Simulation summary

| Crystal | Symmetry | System | Theory | Remark | Formation energy [eV] |
|---|---|---|---|---|---|
| cubic NaSi$_2$ | P4$_1$32, #213 | neutral $\mathrm{Na_{Si}}$ center, Na-rich environment, 24 atoms per supercell | DFT-PBEsol | - | 1.3 |
| trigonal HfZr$_2$CN$_2$ | P3m1, #156 | neutral $\mathrm{V_{Hf}}$ center, relative to the pure elements, supercell of 24 atoms | PET-MAD-S 1.6 (machine-learned potential) | - | 5.3 |
| hexagonal BaAgBi | P6$_3$/mmc, #194 | neutral $\mathrm{V_{Ag}}$ center, relative to the pure elements, supercell of 24 atoms | r2SCAN+D3(BJ) | - | 0.4 |
| NiAs-type AlAs | P63/mmc | neutral As vacancy, 72-atom cell, As-rich | SevenNet-l3i5 (machine-learned potential) | - | 1.4 |
| K2PtCl6-type Rb$_2$WCl$_6$ | - | neutral $\mathrm{V_{Rb}}$ center, relative to the pure elements, supercell of 36 atoms | DFT-PBEsol | - | 2.8 |
| orthorhombic ScZrGa$_2$Ge$_2$ | Amm2, #38 | neutral $\mathrm{V_{Ga}}$ center (site 1 of 2), relative to the pure elements, supercell of 36 atoms | PET-OMat-S (machine-learned potential) | - | 0.8 |
| trigonal B$_2$NP | P3m1, #156 | neutral $\mathrm{V_{B}}$ center (3-fold site), relative to the pure elements, supercell of 36 atoms | PET-OMat-S (machine-learned potential) | - | 0.9 |
| monoclinic Ga$_3$AlGeO$_8$ | Cm, #8 | neutral $\mathrm{H_{i}}$ center, relative to the pure elements, supercell of 26 atoms | DFT (r2SCAN) | doubtful: it includes the strain energy of another functional's geometry | 2.0 |
| chalcopyrite CuGaS2 | I-42d | neutral H interstitial, 32-atom cell, from the pure elements | DFT-PBEsol | - | 1.5 |
| cubic ordered LiZn$_{0.25}$Cd$_{0.75}$As | P$\bar{4}$3m, #215 | neutral $\mathrm{V_{As}}$ center, relative to the pure elements, supercell of 24 atoms | PW91 | doubtful: it includes the strain energy of another functional's geometry | 2.4 |
| cubic Na$_2$Zn$_3$Te$_4$ | P$\bar{4}$3m, #215 | neutral $\mathrm{V_{Na}}$ center (site 1 of 2), relative to the pure elements, supercell of 36 atoms | DFT (LDA) | - | 1.1 |
| orthorhombic Au$_2$PbP$_2$ | Cmcm, #63 | neutral $\mathrm{V_{P}}$ center, relative to the pure elements, supercell of 30 atoms | PET-OMAD-S (machine-learned potential) | - | 2.1 |